Simulation summary

At the DFT (PBEsol) level, Sn2GePb (space group P-6m2) (+1.6% biaxial strain in the (10-10) plane) shows a density of states within about 0.2 eV of the Fermi energy of 0.202 states/eV per atom, a strain energy per atom of 3.619 meV per atom and an average of the two in-plane principal stresses (tension taken as positive) of 1.159 GPa.
According to DFT (r2SCAN), rhombohedral VWO$_2$ (vanadium tungsten oxide) (space group R$\bar{3}$m, #166) has a density of states within about 0.2 eV of the Fermi energy of 0.718 states/eV per atom and a mean Fermi velocity ⟨v$_F$⟩ of 3.248 10⁵ m/s.
According to DFT (PBEsol), tetragonal BaIrPb intermetallic (space group P4/nmm, #129) (at 8 gigapascals) has a density of states within about 0.2 eV of the Fermi energy of 0.672 states/eV per atom.
According to DFT (r2SCAN), MnSi (space group Pm-3m) has a density of states within about 0.2 eV of the Fermi energy of 0.938 states/eV per atom and a mean Fermi velocity ⟨v$_F$⟩ of 4.067 10⁵ m/s.
At the mBEEF level, orthorhombic TiVCr$_2$N$_4$ (titanium vanadium chromium nitride) (space group Pmm2, #25) shows a density of states within about 0.2 eV of the Fermi energy of 0.520 states/eV per atom, a spin polarization near E$_F$ of 36.06 % and a maximum site-projected spin moment of 2.699 μ_B.
At the DFT (PBEsol) level, rhombohedral Co$_5$Pd$_3$ intermetallic (space group R3m, #160) (at 2.5 gigapascals) shows a density of states within about 0.2 eV of the Fermi energy of 1.052 states/eV per atom, a spin polarization near E$_F$ of -67.11 % and a maximum site-projected spin moment of 1.949 μ_B.
According to vdW-DF-cx, triclinic Ag$_5$Sn$_2$ intermetallic (space group P$\bar{1}$, #2) has a density of states within about 0.2 eV of the Fermi energy of 0.317 states/eV per atom.
At the WC level, Al4N2AsSb (space group P-4m2) (on the lattice of Ga4N2AsSb) shows a density of states within about 0.2 eV of the Fermi energy of 0.230 states/eV per atom.
According to r2SCAN+rVV10, hexagonal Ti$_2$Sn intermetallic (space group P6$_3$/mmc, #194) (under uniaxial strain of -1.5% in the [11$\bar{2}$0] direction) has a density of states within about 0.2 eV of the Fermi energy of 0.468 states/eV per atom, a strain energy per atom of 2.322 meV per atom and a uniaxial stress (tension positive) of -2.748 GPa.
According to DFT (LDA), RuZr2N (space group Immm) has a density of states within about 0.2 eV of the Fermi energy of 0.975 states/eV per atom and a mean Fermi velocity ⟨v$_F$⟩ of 2.528 10⁵ m/s.
At the LAK level, cubic Mo$_3$Ag intermetallic (space group Pm$\bar{3}$n, #223) shows a density of states within about 0.2 eV of the Fermi energy of 0.730 states/eV per atom.
According to r2SCAN+D3(BJ)-ATM, tetragonal Pd$_5$Cu$_3$ intermetallic (space group I4mm, #107) has a density of states within about 0.2 eV of the Fermi energy of 0.866 states/eV per atom.
According to HSE12s+SOC, trigonal Zr$_3$HfSb$_2$P$_2$ (space group P3m1, #156) has a density of states within about 0.2 eV of the Fermi energy of 0.192 states/eV per atom.
According to DFT (r2SCAN), orthorhombic LuNiIn$_2$ intermetallic (space group Cmcm, #63) (+2.4% isotropic strain within the (001) plane) has a density of states within about 0.2 eV of the Fermi energy of 0.384 states/eV per atom, a strain energy per atom of 7.657 meV per atom and an average of the two in-plane principal stresses (tension taken as positive) of 2.607 GPa.
At the PBEsol+SOC level, MoPt2-type VPt2 (space group Immm) shows a density of states within about 0.2 eV of the Fermi energy of 0.707 states/eV per atom.
At the DFT (LDA) level, hexagonal CaHgAs (calcium mercury arsenide) (space group P6$_3$mc, #186) (lattice fixed to that of CaAuAs) shows a density of states within about 0.2 eV of the Fermi energy of 0.347 states/eV per atom.
At the DFT (r2SCAN) level, tetragonal WFeNi$_6$ intermetallic (space group P4/mmm, #123) (at 2.5 gigapascals) shows a density of states within about 0.2 eV of the Fermi energy of 0.882 states/eV per atom, a spin polarization near E$_F$ of -6.81 % and a maximum site-projected spin moment of 3.266 μ_B.
At the DFT (PBEsol) level, hexagonal Ag$_2$Si$_3$ (silver silicide) (space group P6$_3$/mmc, #194) (lattice fixed to that of Ag$_2$Ge$_3$) shows a density of states within about 0.2 eV of the Fermi energy of 0.395 states/eV per atom.
According to MS0, monoclinic BaSrNi$_2$Sn$_2$ intermetallic (space group Cm, #8) has a density of states within about 0.2 eV of the Fermi energy of 0.564 states/eV per atom.
At the rSCAN level, tetragonal Au$_2$PbSb (gold lead antimonide) (space group P4/mmm, #123) shows a density of states within about 0.2 eV of the Fermi energy of 0.437 states/eV per atom and a mean Fermi velocity ⟨v$_F$⟩ of 11.25 10⁵ m/s.
According to DFT (PBEsol), IrAg2Ni (space group I4/mmm) has a density of states within about 0.2 eV of the Fermi energy of 1.544 states/eV per atom, a mean Fermi velocity ⟨v$_F$⟩ of 2.108 10⁵ m/s, a spin polarization near E$_F$ of -51.94 % and a maximum site-projected spin moment of 0.497 μ_B.
According to DFT (PBEsol), rhombohedral V$_3$W$_3$RhGa intermetallic (space group R3, #146) has a density of states within about 0.2 eV of the Fermi energy of 1.335 states/eV per atom.
According to HSE12s, orthorhombic Nb$_3$B$_4$ (niobium boride) (space group Immm, #71) ((100) plane strained biaxially by +2%, remaining dimensions unchanged) has a density of states within about 0.2 eV of the Fermi energy of 0.274 states/eV per atom, a strain energy per atom of 18.35 meV per atom and an average of the two in-plane principal stresses (tension taken as positive) of 13.55 GPa.
At the DFT (r2SCAN) level, Ge7C (space group Pmm2) (+3% biaxial strain in the (010) plane) shows a density of states within about 0.2 eV of the Fermi energy of 0.067 states/eV per atom, a strain energy per atom of 19.42 meV per atom and an average of the two in-plane principal stresses (tension taken as positive) of 5.093 GPa.
According to MS-PBEl, hexagonal LaNi$_2$In intermetallic (space group P6$_3$/mmc, #194) has a density of states within about 0.2 eV of the Fermi energy of 0.693 states/eV per atom.
At the rev-vdW-DF2 level, NaGaSSe (space group P3m1) shows a density of states within about 0.2 eV of the Fermi energy of 1.057 states/eV per atom and a mean Fermi velocity ⟨v$_F$⟩ of 2.250 10⁵ m/s.
According to hybrid DFT (HSE06), hexagonal W$_2$AlC (tungsten aluminum carbide) (space group P6$_3$/mmc, #194) (+2.25% [11$\bar{2}$0]/[0001] shear strain) has a density of states within about 0.2 eV of the Fermi energy of 0.417 states/eV per atom, a strain energy per atom of 3.079 meV per atom and a σ$_{shear}$ of 3.266 GPa.
According to DFT (PBEsol), tetragonal NbZn$_2$In intermetallic (space group P4/mmm, #123) has a density of states within about 0.2 eV of the Fermi energy of 0.242 states/eV per atom, a mean Fermi velocity ⟨v$_F$⟩ of 6.720 10⁵ m/s, a Hill shear modulus of 75.87 GPa, an isotropic Young's modulus in the Voigt–Reuss–Hill (VRH) scheme of 190.2 GPa, a second-order elastic constant C$_{11}$ of 219.0 GPa and a second-order elastic constant C$_{12}$ of 96.19 GPa.
According to SOGGA, trigonal Nb$_4$W$_2$Mo$_3$ intermetallic (space group P$\bar{3}$m1, #164) has a density of states within about 0.2 eV of the Fermi energy of 0.549 states/eV per atom.
According to DFT (r2SCAN), rhombohedral Ta$_2$Cr$_3$Fe intermetallic (space group R$\bar{3}$m, #166) has a density of states within about 0.2 eV of the Fermi energy of 0.724 states/eV per atom, a spin polarization near E$_F$ of 28.80 % and a maximum site-projected spin moment of 2.373 μ_B.
At the WC level, trigonal MoNb$_3$C$_2$N$_2$ (space group P3m1, #156) shows a density of states within about 0.2 eV of the Fermi energy of 0.329 states/eV per atom.
According to DFT (PBEsol), orthorhombic Zr$_3$AlN (zirconium aluminum nitride) (space group Cmcm, #63) has a density of states within about 0.2 eV of the Fermi energy of 0.627 states/eV per atom.